| Crystal | Symmetry | Case | Functional | Remark | Magnetic moment [μB/atom] |
|---|---|---|---|---|---|
| WMoB2O8 | P-4, #81 | 1 + 1 superlattice | r2SCAN meta-GGA | - | 0.2 |
| CrTi2HfC4 | Cm | - | WC | - | 0.1 |
| Cu-Ni compound CuNi | P-3m1, #164 | 4 + 4 superlattice | DFT (PBEsol) | - | 0.3 |
| IrNi3 | Imm2 | - | HSE12s | doubtful: the cells may be in different spin or electronic states, so their differences needn't come from the stated change | 0.7 |